Simulation summary

When Cr2Hf2C3 (R3m, rhombohedral) is calculated with r2SCAN, the density of states within about 0.4 eV of the Fermi level is 0.207 states/eV per atom, the spin polarisation near the Fermi level is 19.09 % and the largest spin moment on one atom is 2.384 μB. We ran HSE06 on a neutral strontium vacancy defect (13-fold site) in Sr6AgIn (C2/m, monoclinic) (supercell of 32 atoms) and found that its density of states within about 0.4 eV of the Fermi level is 0.843 states/eV per atom. We ran TM on NiCo2Te4 (I41/amd, tetragonal) and found that its density of states within about 0.4 eV of the Fermi level is 0.436 states/eV per atom. We ran PBEsol on a neutral Co vacancy in CoNi2 (Immm) (27-atom cell) and found that its density of states within about 0.4 eV of the Fermi level is 1.230 states/eV per atom, its spin polarisation near the Fermi level is -62.60 %, its net spin moment of the cell is 24.49 μB and its largest spin moment on one atom is 1.818 μB. We ran PBEsol on a tin-for-magnesium substitution in Mg2ZnGa9 (P4/mmm, tetragonal) (1/4 substitution) and found that its density of states within about 0.4 eV of the Fermi level is 0.347 states/eV per atom. When Hf3Zr3O2 (P1) is calculated with r2SCAN, the density of states within about 0.4 eV of the Fermi level is 0.456 states/eV per atom and the energy of mixing from Zr3O and Hf3O in the R-3c structure is 3.139 meV/atom. We ran r2SCAN+rVV10 on Zn substituting for Sn in TiCoSn (Pnma) (1 in 8) (remark: doubtful: the average over energy may be far from the value at the Fermi level itself, and can even change the other way) and found that its density of states within about 0.4 eV of the Fermi level is 0.543 states/eV per atom. When Hf3PAs (Cmcm) is calculated with r2SCAN+D3(BJ)+SOC, the density of states within about 0.4 eV of the Fermi level is 0.454 states/eV per atom. We ran SOGGA on a neutral tin antisite on the gold site (10-fold site) in Au2Cu2Sn (I4mm, tetragonal) (supercell of 25 atoms) and found that its density of states within about 0.4 eV of the Fermi level is 0.294 states/eV per atom. We ran PBEsol on As substituting for Pt in PtIn2 (Fm-3m) (1 in 8) and found that its density of states within about 0.4 eV of the Fermi level is 0.339 states/eV per atom. We ran HSE03 on a neutral tantalum antisite on the tungsten site (next to 1 Mo and 7 Ta) in Ta5W6Mo (Immm, orthorhombic) (supercell of 24 atoms) and found that its density of states within about 0.4 eV of the Fermi level is 0.592 states/eV per atom. When a neutral cobalt vacancy defect (site 2 of 6) in TiTaW2Co12 (Amm2, orthorhombic) (supercell of 32 atoms) is calculated with r2SCAN, the density of states within about 0.4 eV of the Fermi level is 0.803 states/eV per atom. When a cobalt-for-nickel substitution in Pu2Ni2Sn (P4/mbm, tetragonal) (12.5% Co doping) is calculated with PBEsol (remark: not the ground state; doubtful), the density of states within about 0.4 eV of the Fermi level is 2.628 states/eV per atom, the spin polarisation near the Fermi level is 78.70 % and the largest spin moment on one atom is 4.606 μB. We ran MVS on orthorhombic Cr2B and found that its density of states within about 0.4 eV of the Fermi level is 0.794 states/eV per atom. We ran LDA on a neutral vanadium vacancy defect (15-fold site) in V5P3 (P63/mcm, hexagonal) (supercell of 32 atoms) and found that its density of states within about 0.4 eV of the Fermi level is 0.904 states/eV per atom. When Ni substituting for V in VCo3 (Pm-3m) (1 in 8) is calculated with r2SCAN+rVV10 (remark: doubtful), the density of states within about 0.4 eV of the Fermi level is 0.776 states/eV per atom, the spin polarisation near the Fermi level is -83.69 %, the net spin moment of the cell is 19.14 μB and the largest spin moment on one atom is 1.394 μB.